Computed values

Crystal; Symmetry; System; Functional; Result
SnP₂O₆F₂; P3̄; -; SevenNet-l3i5+D3(BJ) (machine-learned potential); E_f -2.23 eV/atom
FeRbS₂(001); C2/c; film thickness 4.8 Å; GGA-PBEsol; surface formation energy 0.56 J m⁻²